Calculated properties

According to r2SCAN, Sr₃As₂ (strontium arsenide) [P3̄m1, No. 164] (remark: doubtful: it relaxed to a cell whose proportions differ from the given one's by over 8%; without LO-TO splitting) has a top zone-centre optical mode of 167 cm-1.

At the MACE-MPA-0 (machine-learned potential) level, Ti3MoAl2 [P-3m1] (remark: without LO-TO splitting) shows a top zone-centre optical mode of 335 cm-1.